First-principles data

Compound, Symmetry, Case, Method, Remark, E_form [eV]
Cu8In3Sn, "Cm, No. 8", "neutral N in an interstitial position, 36-atom host supercell, chemical potentials taken from the elemental phases", BEEF-vdW, doubtful: it includes the strain energy of another functional's geometry, 2.99